Simulation summary

Crystal & Symmetry & System & Theory & Remark & Result \\
\hline
Lu2WO6(001) on BiAlO3(11-20) & - & - & r2SCAN+rVV10 with HSE06 band edges & - & valence band offset of Lu2WO6 with respect to BiAlO3 -0.556 eV; conduction band offset of Lu2WO6 with respect to BiAlO3 0.506 eV \\
Au(111) on SnSe(100) (Pnma) & - & - & r2SCAN+rVV10 & - & shortest distance across the interface 2.76 Å; interface dipole barrier 0.932 eV \\
TaVC & #62 & - & DFT-r2SCAN & - & net spin moment 0.0 μB per atom \\
NaSbO3/PbTixGe1−xO3 (x = 0.25) interface, pseudomorphic on LSAT(001) & - & - & a dielectric-dependent hybrid + SOC & this method failed a lab check: barrier for electrons & conduction band offset of PbTi0.25Ge0.75O3 with respect to NaSbO3 0.950 eV \\
ZrAl2Si & #119 & - & r2SCAN+rVV10 & - & r2SCAN+rVV10 work of adhesion Wad with Al(001) 3.41 J/m^2 \\
In0.1875Ga0.8125As0.0625Sb0.9375/In0.4375Al0.5625As0.5625Sb0.4375 interface, pseudomorphic on GaSb(001) & - & - & HSE06 + SOC & - & conduction band offset of In0.4375Al0.5625As0.5625Sb0.4375 with respect to In0.1875Ga0.8125As0.0625Sb0.9375 0.134 eV; valence band offset of In0.1875Ga0.8125As0.0625Sb0.9375 with respect to In0.4375Al0.5625As0.5625Sb0.4375 0.568 eV; theoretical band gap of In0.1875Ga0.8125As0.0625Sb0.9375 0.380 eV; theoretical band gap of In0.4375Al0.5625As0.5625Sb0.4375 1.08 eV \\
KF(100) on SrTiO3(100) & - & - & r2SCAN+rVV10 & - & ideal work of separation 1.80 J/m^2; shortest distance across the interface 2.07 Å; interface dipole barrier -2.26 eV \\
YGa2 & #191 & partner: Al(001), face: (1 0 0) & r2SCAN+rVV10 & - & r2SCAN+rVV10 work of adhesion Wad with Al(001) 2.96 J/m^2 \\
CdCl2(0001) on KBiS2(11-20) & - & - & r2SCAN+rVV10 with HSE06 band edges & - & valence band offset of CdCl2 with respect to KBiS2 -3.56 eV; conduction band offset of CdCl2 with respect to KBiS2 -0.391 eV \\
HfSi(110) on AlGaN2(010) [wurtzite (10-10)], lattice match 2 & - & - & r2SCAN+rVV10 & - & shortest distance across the interface 1.88 Å; interface dipole barrier -0.589 eV \\
CrIr electrode on amorphous HfSiO4 & - & - & r2SCAN with HSE06 band edges & a learned potential made the glass; doubtful & p-SBH 4.08 eV \\
PbHfO4 & I41/a & - & DFT-r2SCAN & - & mass density 10.36 g/cm³; ΔE vs. competing phases 54 meV/atom; cohesive energy Ec 5.75 eV/atom \\
P-3m1 Sb2Te(0001) on P4/nmm CuMnAs(100) & - & - & r2SCAN+rVV10 & - & ideal work of separation 0.884 J/m^2; shortest distance across the interface 2.58 Å; work function of Sb2Te minus that of CuMnAs -0.0236 eV \\
monolayer GeSe on Ca2N & - & - & r2SCAN+rVV10 & the sheet didn't stay whole & work per unit area to rigidly separate the interface 2.41 J/m^2; interfacial spacing 2.52 Å; contact work function 3.61 eV; change in vacuum level upon adsorption of the 2D material 0.480 eV \\
PbF2(111) on WSe2(0001) & - & - & r2SCAN+rVV10 with HSE06 band edges & - & valence band offset of PbF2 with respect to WSe2 -1.97 eV; conduction band offset of PbF2 with respect to WSe2 2.04 eV \\
NaBr(100) on RbH(100), lattice match 2 & - & - & r2SCAN+rVV10 & - & ideal work of separation 0.174 J/m^2; shortest distance across the interface 2.31 Å; interface dipole barrier 0.958 eV \\
monolayer MoS2 on Tl(10-10) & - & - & r2SCAN+rVV10 with HSE06 band edges & this method failed a lab check: a barrier's change between two contacts, against spectra & n-SBH 0.249 eV; p-SBH 1.83 eV \\
TaY electrode on amorphous HfO2 & - & - & r2SCAN with HSE06 band edges & a learned potential made the glass; doubtful & p-SBH 4.56 eV \\
Pm-3m LuPd(110) on Fm-3m LiBr(110), fit 2 & - & - & r2SCAN+rVV10 & this method failed a lab check: work of separation & ideal work of separation 0.674 J/m^2 \\
Ru(0001)/rutile-type ZnF2(100) & - & - & r2SCAN+rVV10 & this method failed a lab check: a work of adhesion's change between two substrates & ideal work of separation 0.940 J/m^2; adhesion energy Wad (capped at twice the metal's surface energy) 0.940 J/m^2; contact angle (CA) 135 ° \\
MgI2(01-11) on RbSmSe2(10-14), lattice match 4 & - & - & r2SCAN+rVV10 & - & ideal work of separation 0.349 J/m^2; shortest distance across the interface 2.65 Å; interface dipole barrier 0.888 eV \\
ZnF2(101) on SrGa4O7(100) & - & - & r2SCAN+rVV10 with HSE06 band edges & - & valence band offset of ZnF2 with respect to SrGa4O7 -1.43 eV; conduction band offset of ZnF2 with respect to SrGa4O7 0.353 eV \\
Al5TiO9 & P-1 & - & DFT-r2SCAN & - & shear modulus 149 GPa; Young's modulus 374 GPa \\
Sn(100)/fluorite-type ThO2(111) & - & - & r2SCAN+rVV10 & - & interfacial separation 2.62 Å \\
Pt(100) on NaRhO2(10-14) & - & - & r2SCAN+rVV10 & this method failed a lab check: work of separation & ideal work of separation 2.09 J/m^2 \\
NbSi2 contact to InP(110) & - & - & r2SCAN with HSE06 band edges & this method failed a lab check: a barrier's change between two contacts on one III–V crystal; this method failed a lab check: a barrier's change between two nitrides or other such compounds on Si or Ge & n-SBH 0.412 eV; p-SBH 0.924 eV \\
Tm(10-11) on Li2ZrF6(10-10) & - & - & r2SCAN+rVV10 & this method failed a lab check: work of separation & ideal work of separation 0.797 J/m^2 \\
CaO(100) on BaTe(100) & - & - & r2SCAN+rVV10 & - & ideal work of separation 0.474 J/m^2; shortest distance across the interface 2.91 Å; interface dipole barrier -0.975 eV \\
hexagonal CdS(11-20) on Sr2SnS4(010) & - & - & r2SCAN+rVV10 with HSE06 band edges & - & valence band offset of CdS with respect to Sr2SnS4 0.188 eV; conduction band offset of CdS with respect to Sr2SnS4 -1.21 eV \\
NiAs(10-10) on CaS(100) & - & - & r2SCAN+rVV10 & this method failed a lab check: work of separation & ideal work of separation 0.473 J/m^2 \\
RbC9 & #12 & - & DFT-r2SCAN & - & net spin moment 0.0 μB per atom \\
NiAs-type MgS & P63/mmc & - & DFT-r2SCAN & - & theoretical energy gap 4.1 eV \\